We ran PBEsol on the (11-20) trigonal Pb3SSe2 surface [P-3m1, trigonal] (6.5-Å-thick slab) (remark: doubtful: it includes the strain energy of another functional's geometry) and found that its surface energy is 0.68 J/m².
We ran WC on the (010) orthorhombic Ta2O5 surface [Cmmm, orthorhombic] (13.0-Å-thick slab) (remark: doubtful: it includes the strain energy of another functional's geometry) and found that its surface energy is 0.73 J/m².
We ran CHGNet 0.3.0 (machine-learned potential) on the (111) bcc W surface (10.1-Å-thick slab) and found that its surface energy is 2.97 J/m². Experiment gives W (Im-3m) a mean surface energy of 2.8 J/m² (solid-vapor surface).
When the (11-20) rhombohedral LiCoOSe surface [R3m, rhombohedral] (4.7-Å-thick slab) is calculated with PBEsol, the surface energy is 0.99 J/m².
We ran MACE-MPA-0+D3(BJ) (machine-learned potential) on the (001) monoclinic YTaO4 surface [P21, monoclinic] (5.4-Å-thick slab) and found that its surface energy is 2.23 J/m².
When the (100) orthorhombic BaBiO2Cl surface [Cmcm, orthorhombic] (5.8-Å-thick slab) is calculated with PBEsol+D3(BJ) (remark: doubtful: it includes the strain energy of another functional's geometry), the surface energy is 1.07 J/m².
We ran LDA on the (010) orthorhombic ordered Hf0.5Ti0.5Si surface [Pmc21, orthorhombic] (15.4-Å-thick slab) (remark: doubtful: it includes the strain energy of another functional's geometry) and found that its surface energy is 2.77 J/m².
When the (11-20) rhombohedral SiC3 surface [R3m, rhombohedral] (5.6-Å-thick slab) is calculated with PET-OMat-S (machine-learned potential), the surface energy is 1.15 J/m².
When the (110) cubic Li2ZnGe surface [F-43m, cubic] (6.5-Å-thick slab) is calculated with PBE+D3(BJ) (remark: doubtful: it includes the strain energy of another functional's geometry), the surface energy is 1.10 J/m².
When the (010) orthorhombic CoPtSi2 surface [Pmc21, orthorhombic] (11.8-Å-thick slab) is calculated with PBEsol, the surface energy is 2.35 J/m².
We ran r²SCAN on the (001) scheelite ZrGeO4 surface (10.5-Å-thick slab) and found that its surface energy is 1.14 J/m².
When the (100) tetragonal Ga2Al3PAs4 surface [I-4m2, tetragonal] (4.0-Å-thick slab) is calculated with PET-MAD-S 1.6 (machine-learned potential), the surface energy is 0.66 J/m².